compound; space group; system; functional; substitutional energy [eV]
orthorhombic AgTaS3; Cmcm; Zr_Ta center, on 1 of 6 sublattice sites; SevenNet-l3i5 (machine-learned potential); -1.2
trigonal ZnCd3Se2Te2; P3m1; Al_Cd center (next to 4 Te), on 1 of 12 sublattice sites; PBE; 0.4
orthorhombic Sr3Sn2O7; Cmcm; Nb_Sn center, on 1 of 4 sublattice sites; PBEsol; -2.6
Na5Cl4Br; C2/m; Li substituting for Na (site 3 of 3), 1 in 15; MACE-MPA-0 (machine-learned potential); 0.1